crystal & symmetry & method & result \\
\hline
ZrCrAs & P-62m & DFT-r2SCAN & formation energy -0.75 eV per atom \\
YNb$_{3}$Fe$_{8}$ & P3m1 & DFT-r2SCAN & plasma frequency 2.51 eV; rms Fermi velocity 2.14 ×10⁵ m/s; resistivity times mean free path 18.3 ×10⁻¹⁶ Ω m²; lowest plasma frequency 2.36 eV; highest plasma frequency 2.58 eV; resistivity times mean free path along best axis 18.1 ×10⁻¹⁶ Ω m² \\
C16H16O5 & P21 & r2SCAN+rVV10 shifted to the HSE06 gap & onset of direct absorption at 1 per μm 4.11 eV; calculated onset above band gap 0.04 eV; onset of direct absorption at 10 per μm 4.12 eV; direct absorption at 589 nm 0.00 per μm; efficiency of an ideal solar cell 0.5 μm thick by direct absorption 0.0 % \\
NaBC4N4 & Fd-3m & DFT-r2SCAN & field gradient Vzz (Na) 0.00 ×10²¹ V/m²; field gradient Vzz (B) 0.00 ×10²¹ V/m²; field gradient Vzz (C) -4.74 ×10²¹ V/m²; field gradient's asymmetry (C) 0.00; field gradient Vzz (N) -8.59 ×10²¹ V/m²; field gradient's asymmetry (N) 0.00 \\